We ran r2SCAN on orthorhombic SnY₂Ge (Amm2) (superlattice with a 3 + 3 repeat) and found that its volume is 25 Å³/atom.

When rhombohedral Pt₄Ti (R-3m) is calculated with HSE06, the volume is 15 Å³/atom.

When tetragonal ScLuSe₄ (P4/nmm) (superlattice with a 4 + 4 repeat) is calculated with PBEsol, the volume is 20 Å³/atom.

We ran PBEsol on monoclinic Ta₂YLaO₈ (P2) (superlattice with a 1 + 1 repeat) and found that its volume is 13 Å³/atom.